Relaxed structures from a DFT study of atomic Cl adsorbed on Ru/Si-terminated CsCl-type RuSi(110) precovered with 12.3 F per nm²

They can include metastable forms and reference structures, such as a clean host or a free molecule. Learned potentials proposed many of the starting structures, and made any amorphous part.

A slab (ClF12Ru32Si32), relaxed in rev-vdW-DF2 with the first 32 atoms held:
77
Lattice="10.1525 0 0 -3.3842 9.5719 0 0 0 22.5" pbc="T T F"
Ru 0.846 1.196 6
Si 3.384 1.196 6
Ru 5.922 1.196 6
Si 8.46 1.196 6
Si 0 3.59 6
Ru 2.538 3.59 6
Si 5.076 3.59 6
Ru 7.614 3.59 6
Ru -0.846 5.982 6
Si 1.692 5.982 6
Ru 4.23 5.982 6
Si 6.768 5.982 6
Si -1.692 8.375 6
Ru 0.846 8.375 6
Si 3.384 8.375 6
Ru 5.922 8.375 6
Si 0 0 8.072
Ru 2.538 0 8.072
Si 5.076 0 8.072
Ru 7.614 0 8.072
Ru -0.846 2.393 8.072
Si 1.692 2.393 8.072
Ru 4.23 2.393 8.072
Si 6.768 2.393 8.072
Si -1.692 4.786 8.072
Ru 0.846 4.786 8.072
Si 3.384 4.786 8.072
Ru 5.922 4.786 8.072
Ru -2.538 7.179 8.072
Si 0 7.179 8.072
Ru 2.538 7.179 8.072
Si 5.076 7.179 8.072
Ru 0.848 1.2 10.017
Ru 5.885 1.188 10.016
Ru 7.632 3.596 10.025
Ru -0.84 6.007 9.982
Ru 0.897 8.365 10.034
Si 3.315 1.188 10.125
Si 8.39 1.226 10.096
Ru 2.542 3.639 10.071
Ru 4.192 5.975 10.069
Ru 5.918 8.389 10.061
Si 0.006 3.549 10.241
Si 5.072 3.486 10.204
Si 1.661 5.989 10.204
Si 6.733 6.014 10.212
Si -1.723 8.321 10.189
Si 3.435 8.304 10.269
Ru 7.61 0.143 11.989
Ru -0.72 9.459 12.011
Si 5.197 0.08 12.093
Ru -0.737 2.265 12.112
Ru 4.132 2.256 12.102
Ru 5.941 4.693 12.13
Ru 0.66 4.866 12.09
Ru -2.434 7.022 12.122
Si 3.421 4.739 12.246
Ru 2.43 7.193 12.169
Si -0.042 7.163 12.318
Si 8.311 4.528 12.678
Si -3.228 9.514 12.65
Si 5.933 2.824 13.556
F 7.307 1.848 13.658
F 5.625 9.203 13.689
F 2.351 2.319 13.83
F 1.266 0.023 13.933
Si 0.744 2.688 13.932
F 3.238 4.759 13.889
F 4.326 7.098 13.867
Si 5.566 6.025 14.035
F 0.863 4.287 14.322
F 8.384 4.447 14.323
F 6.879 7.032 14.267
Cl 1.077 7.432 14.298
F 5.528 2.757 15.097
F 0.266 2.086 15.326
F 5.383 5.503 15.524

A slab (ClF12Ru32Si32), relaxed in rev-vdW-DF2 with the first 32 atoms held:
77
Lattice="10.1525 0 0 -3.3842 9.5719 0 0 0 22.5" pbc="T T F"
Ru 0.846 1.196 6
Si 3.384 1.196 6
Ru 5.922 1.196 6
Si 8.46 1.196 6
Si 0 3.59 6
Ru 2.538 3.59 6
Si 5.076 3.59 6
Ru 7.614 3.59 6
Ru -0.846 5.982 6
Si 1.692 5.982 6
Ru 4.23 5.982 6
Si 6.768 5.982 6
Si -1.692 8.375 6
Ru 0.846 8.375 6
Si 3.384 8.375 6
Ru 5.922 8.375 6
Si 0 0 8.072
Ru 2.538 0 8.072
Si 5.076 0 8.072
Ru 7.614 0 8.072
Ru -0.846 2.393 8.072
Si 1.692 2.393 8.072
Ru 4.23 2.393 8.072
Si 6.768 2.393 8.072
Si -1.692 4.786 8.072
Ru 0.846 4.786 8.072
Si 3.384 4.786 8.072
Ru 5.922 4.786 8.072
Ru -2.538 7.179 8.072
Si 0 7.179 8.072
Ru 2.538 7.179 8.072
Si 5.076 7.179 8.072
Ru 0.847 1.22 10.021
Ru 5.907 1.164 9.985
Ru 7.639 3.604 10.012
Ru -0.845 5.993 10
Ru 4.225 6.004 10.05
Ru 0.833 8.352 10.028
Si 3.34 1.196 10.127
Si 8.382 1.254 10.081
Ru 2.542 3.657 10.102
Ru 5.95 8.417 10.083
Si 5.136 3.52 10.173
Si 1.677 6.008 10.183
Si 6.761 6.021 10.2
Si -1.676 8.361 10.192
Si 0.029 3.583 10.282
Si 3.423 8.361 10.268
Ru 7.605 0.177 11.983
Ru 4.328 2.247 12.039
Ru 2.62 0.037 12.08
Ru -0.768 2.3 12.101
Ru 6.008 4.734 12.145
Ru 0.717 4.953 12.127
Ru -2.417 7.047 12.117
Ru 2.462 7.19 12.138
Si 3.536 4.683 12.182
Si -0.041 7.32 12.194
Si -3.33 9.454 12.227
Si 5.204 0.058 12.697
Si 8.418 4.591 12.711
Si 6.062 2.857 13.559
F 5.854 9.134 13.58
F 7.48 1.947 13.707
F 3.101 4.365 13.743
F 2.147 1.602 13.869
F 4.32 7.079 13.854
Si 5.596 6.042 14.049
Si 0.62 2.258 14.069
Cl 1.01 6.587 14.137
F 6.911 7.018 14.312
F 1.803 9.534 14.33
F 8.497 4.577 14.353
F 0.931 3.628 14.831
F 5.629 2.822 15.09
F 0.025 1.349 15.238
F 5.327 5.509 15.522

A slab (ClF12Ru32Si32), relaxed in rev-vdW-DF2 with the first 32 atoms held:
77
Lattice="10.1525 0 0 -3.3842 9.5719 0 0 0 22.5" pbc="T T F"
Ru 0.846 1.196 6
Si 3.384 1.196 6
Ru 5.922 1.196 6
Si 8.46 1.196 6
Si 0 3.59 6
Ru 2.538 3.59 6
Si 5.076 3.59 6
Ru 7.614 3.59 6
Ru -0.846 5.982 6
Si 1.692 5.982 6
Ru 4.23 5.982 6
Si 6.768 5.982 6
Si -1.692 8.375 6
Ru 0.846 8.375 6
Si 3.384 8.375 6
Ru 5.922 8.375 6
Si 0 0 8.072
Ru 2.538 0 8.072
Si 5.076 0 8.072
Ru 7.614 0 8.072
Ru -0.846 2.393 8.072
Si 1.692 2.393 8.072
Ru 4.23 2.393 8.072
Si 6.768 2.393 8.072
Si -1.692 4.786 8.072
Ru 0.846 4.786 8.072
Si 3.384 4.786 8.072
Ru 5.922 4.786 8.072
Ru -2.538 7.179 8.072
Si 0 7.179 8.072
Ru 2.538 7.179 8.072
Si 5.076 7.179 8.072
Ru 0.847 1.221 10.021
Ru 5.907 1.165 9.985
Ru 7.639 3.603 10.013
Ru -0.844 5.994 9.999
Ru 4.225 6.005 10.049
Ru 0.833 8.353 10.028
Si 3.34 1.195 10.127
Si 8.382 1.254 10.081
Ru 2.542 3.658 10.101
Ru 5.951 8.418 10.084
Si 5.134 3.52 10.174
Si 1.677 6.008 10.183
Si 6.761 6.021 10.2
Si -1.675 8.361 10.192
Si 0.029 3.584 10.281
Si 3.424 8.362 10.267
Ru 7.605 0.178 11.984
Ru 4.325 2.247 12.039
Ru 2.621 0.036 12.081
Ru -0.766 2.3 12.1
Ru 6.006 4.734 12.145
Ru 0.716 4.954 12.127
Ru -2.416 7.045 12.117
Ru 2.464 7.19 12.137
Si 3.534 4.684 12.183
Si -0.039 7.32 12.197
Si -3.325 9.454 12.225
Si 5.205 0.058 12.696
Si 8.416 4.59 12.711
Si 6.059 2.857 13.557
F 5.857 9.133 13.577
F 7.478 1.944 13.701
F 3.097 4.365 13.743
F 2.148 1.603 13.868
F 4.321 7.079 13.861
Si 0.621 2.257 14.069
Si 5.596 6.041 14.053
Cl 1.014 6.59 14.139
F 6.911 7.018 14.316
F 1.812 9.534 14.33
F 8.492 4.572 14.354
F 0.928 3.627 14.833
F 5.634 2.821 15.091
F 0.028 1.345 15.238
F 5.328 5.501 15.522

A slab (ClF12Ru32Si32), relaxed in rev-vdW-DF2 with the first 32 atoms held:
77
Lattice="10.1525 0 0 -3.3842 9.5719 0 0 0 22.5" pbc="T T F"
Ru 0.846 1.196 6
Si 3.384 1.196 6
Ru 5.922 1.196 6
Si 8.46 1.196 6
Si 0 3.59 6
Ru 2.538 3.59 6
Si 5.076 3.59 6
Ru 7.614 3.59 6
Ru -0.846 5.982 6
Si 1.692 5.982 6
Ru 4.23 5.982 6
Si 6.768 5.982 6
Si -1.692 8.375 6
Ru 0.846 8.375 6
Si 3.384 8.375 6
Ru 5.922 8.375 6
Si 0 0 8.072
Ru 2.538 0 8.072
Si 5.076 0 8.072
Ru 7.614 0 8.072
Ru -0.846 2.393 8.072
Si 1.692 2.393 8.072
Ru 4.23 2.393 8.072
Si 6.768 2.393 8.072
Si -1.692 4.786 8.072
Ru 0.846 4.786 8.072
Si 3.384 4.786 8.072
Ru 5.922 4.786 8.072
Ru -2.538 7.179 8.072
Si 0 7.179 8.072
Ru 2.538 7.179 8.072
Si 5.076 7.179 8.072
Ru 0.871 1.216 10.045
Ru 5.887 1.179 9.976
Ru 7.618 3.627 10.018
Ru -0.836 5.988 10.003
Ru 4.242 5.99 10.023
Ru 0.832 8.356 10.034
Si 8.357 1.234 10.082
Ru 2.583 3.642 10.085
Ru 5.979 8.399 10.105
Si 3.328 1.195 10.183
Si 5.139 3.548 10.185
Si 0.033 3.587 10.23
Si 1.678 5.998 10.202
Si 6.755 6.024 10.234
Si -1.664 8.378 10.176
Si 3.426 8.36 10.193
Ru 7.502 0.13 11.98
Ru 4.389 2.272 12.05
Ru 9.291 2.383 12.066
Ru 0.681 4.872 12.124
Ru -2.352 7.13 12.12
Ru 2.543 7.26 12.105
Ru -0.816 9.529 12.142
Si 10.073 0.038 12.215
Si 3.363 4.744 12.193
Ru 5.917 4.802 12.173
Si 0.131 7.2 12.163
Si 8.3 4.723 12.71
Si 5.104 0.094 12.753
F 7.522 2.005 13.617
Si 6.084 2.919 13.567
F 3.199 3.788 13.568
F 4.223 7.282 13.796
F 6.335 9.15 13.763
F 1.839 1.627 14.01
Si 0.452 2.501 14.016
Si 5.302 6.03 14.127
Cl -0.93 7.965 14.126
F 0.919 4.045 14.348
F 8.467 4.646 14.344
F 1.85 9.392 14.359
F 6.496 6.782 14.886
F 5.775 2.854 15.127
F 4.5 5.335 15.32
F -0.259 2.06 15.367

A slab (ClF12Ru32Si32), relaxed in rev-vdW-DF2 with the first 32 atoms held:
77
Lattice="10.1525 0 0 -3.3842 9.5719 0 0 0 22.5" pbc="T T F"
Ru 0.846 1.196 6
Si 3.384 1.196 6
Ru 5.922 1.196 6
Si 8.46 1.196 6
Si 0 3.59 6
Ru 2.538 3.59 6
Si 5.076 3.59 6
Ru 7.614 3.59 6
Ru -0.846 5.982 6
Si 1.692 5.982 6
Ru 4.23 5.982 6
Si 6.768 5.982 6
Si -1.692 8.375 6
Ru 0.846 8.375 6
Si 3.384 8.375 6
Ru 5.922 8.375 6
Si 0 0 8.072
Ru 2.538 0 8.072
Si 5.076 0 8.072
Ru 7.614 0 8.072
Ru -0.846 2.393 8.072
Si 1.692 2.393 8.072
Ru 4.23 2.393 8.072
Si 6.768 2.393 8.072
Si -1.692 4.786 8.072
Ru 0.846 4.786 8.072
Si 3.384 4.786 8.072
Ru 5.922 4.786 8.072
Ru -2.538 7.179 8.072
Si 0 7.179 8.072
Ru 2.538 7.179 8.072
Si 5.076 7.179 8.072
Ru 0.837 1.189 10.011
Ru 2.544 3.61 10.012
Ru 4.214 5.988 9.96
Ru 5.913 8.413 9.981
Ru 5.943 1.161 10.062
Si 0.028 3.562 10.06
Si 5.117 3.594 10.13
Ru 7.635 3.612 10.072
Ru -0.839 5.972 10.056
Si -1.671 8.346 10.126
Ru 0.889 8.402 10.081
Si 3.331 1.263 10.233
Si 6.714 6.042 10.166
Si 3.445 8.334 10.207
Si 8.448 1.233 10.305
Si 1.657 5.993 10.282
Ru 2.43 0.032 12.045
Ru 5.751 4.889 12.005
Ru 7.53 7.316 12.016
Ru -0.775 2.486 12.135
Ru 4.229 2.493 12.068
Ru 0.771 4.688 12.122
Ru 2.742 7.038 12.12
Si 1.763 9.509 12.179
Ru 4.363 9.459 12.192
Si 8.328 4.876 12.277
Si 0.089 0.151 12.719
Si 3.272 4.643 12.698
Si 5.175 7.17 12.732
Si 2.436 1.898 13.501
F 1.038 2.881 13.667
F 6.256 2.695 13.77
F -0.548 7.417 13.807
F 1.311 9.514 13.766
Si 7.786 2.084 13.863
F 7.973 5.056 13.892
Si 0.587 6.236 13.913
F 3.248 4.644 14.341
F 1.929 7.104 14.322
F 0.178 0.167 14.36
F 5.249 7.011 14.354
Cl 7.381 0.136 14.651
F 2.733 1.702 15.053
F 8.381 2.739 15.193
F 0.266 5.489 15.279

A slab (F12Ru32Si32), relaxed in rev-vdW-DF2 with the first 32 atoms held:
76
Lattice="10.1525 0 0 -3.3842 9.5719 0 0 0 22.5" pbc="T T F"
Ru 0.846 1.196 6
Si 3.384 1.196 6
Ru 5.922 1.196 6
Si 8.46 1.196 6
Si 0 3.59 6
Ru 2.538 3.59 6
Si 5.076 3.59 6
Ru 7.614 3.59 6
Ru -0.846 5.982 6
Si 1.692 5.982 6
Ru 4.23 5.982 6
Si 6.768 5.982 6
Si -1.692 8.375 6
Ru 0.846 8.375 6
Si 3.384 8.375 6
Ru 5.922 8.375 6
Si 0 0 8.072
Ru 2.538 0 8.072
Si 5.076 0 8.072
Ru 7.614 0 8.072
Ru -0.846 2.393 8.072
Si 1.692 2.393 8.072
Ru 4.23 2.393 8.072
Si 6.768 2.393 8.072
Si -1.692 4.786 8.072
Ru 0.846 4.786 8.072
Si 3.384 4.786 8.072
Ru 5.922 4.786 8.072
Ru -2.538 7.179 8.072
Si 0 7.179 8.072
Ru 2.538 7.179 8.072
Si 5.076 7.179 8.072
Ru 5.9 1.168 9.999
Ru 7.623 3.607 10.001
Ru -0.844 5.984 9.981
Ru 0.829 8.355 9.998
Ru 0.823 1.202 10.052
Si 3.33 1.207 10.135
Si 8.387 1.224 10.07
Ru 2.536 3.635 10.094
Ru 4.225 5.958 10.058
Ru 5.946 8.381 10.085
Si 5.114 3.515 10.193
Si 1.652 5.99 10.195
Si 6.76 6.02 10.217
Si -1.678 8.345 10.179
Si 3.431 8.351 10.217
Si 0.013 3.567 10.287
Ru 7.63 0.128 12.005
Ru -0.732 9.567 12.048
Ru 4.277 2.276 12.081
Ru 9.243 2.323 12.112
Ru 0.646 4.923 12.126
Ru -2.361 7.039 12.115
Ru 2.444 7.279 12.068
Ru 6 4.74 12.153
Si 3.47 4.771 12.221
Si 0.037 7.275 12.168
Si -3.267 9.453 12.258
Si 5.191 0.083 12.702
Si 8.356 4.589 12.774
Si 6.027 2.874 13.571
F 7.435 1.899 13.673
F 2.063 1.851 13.825
F 4.56 7.353 13.792
Si 0.571 2.561 13.942
F 3.249 4.9 13.853
F 6.612 9.422 13.887
Si 5.657 6.141 14.025
F 0.999 4.111 14.282
F 7.043 7.008 14.308
F 1.854 9.462 14.329
F 8.469 4.561 14.414
F 5.672 2.857 15.123
F 0.018 2.086 15.353
F 5.331 5.638 15.495
